Computed values

Within r2SCAN shifted to the HSE06 gap, BaTiTeO6 [P-31c, trigonal] is found to have a refractive index in the long-wavelength limit of 1.90, an ε_inf of 3.60, a n(589 nm) of 1.94, a Δn(λ → ∞) of 0.080, an optical anisotropy Δn (589 nm) of 0.090 and a constringence of 32.
Ba3NpTi2O9 [P-3m1, trigonal] was studied in r2SCAN shifted to the HSE06 gap, where its refractive index in the long-wavelength limit equals 2.24, its ε_inf equals 5.02, its n(589 nm) equals 2.41, its Δn(λ → ∞) equals 0.022, its optical anisotropy Δn (589 nm) equals 0.057 and its E_onset (direct absorption, α = 1/μm) equals 2.50 eV.
Within r2SCAN shifted to the HSE06 gap, Ca3Al2N4 [Pnnm] is found to have a refractive index in the long-wavelength limit of 2.19, an ε_inf of 4.80, a n(589 nm) of 2.28, a Δn(λ → ∞) of 0.080, an optical anisotropy Δn (589 nm) of 0.097 and a constringence of 18.
Within r2SCAN+rVV10 shifted to the HSE06 gap, YAsSe4 [P-1, triclinic] is found to have a refractive index in the long-wavelength limit of 2.72, an ε_inf of 7.40, a n(589 nm) of 3.17, a Δn(λ → ∞) of 0.299, an optical anisotropy Δn (589 nm) of 0.416 and an E_onset (direct absorption, α = 1/μm) of 1.69 eV.